Calculated properties

r2SCAN+rVV10 predicts that the band of the symmetric Ga-C stretch of CH3 bonded to Ga (mixed with the Ga-O stretch of O bonded to Ga and Si; motion of the slab's own bonds; 2 modes per cell) at the reacting site after the step O-H* + GaMe3 → O-GaMe2* + CH4 on α-cristobalite SiO2(101) with 4.9 single silanols per nm² (1.6 nm² cell) (remark: such values missed their lab check in r2SCAN+rVV10; the product may have lower forms; less sure, as it couples to atoms that were held) has a harmonic wavenumber (intensity-weighted mean) of 552 cm-1 and a harmonic wavenumber with D in place of H of 514 cm-1.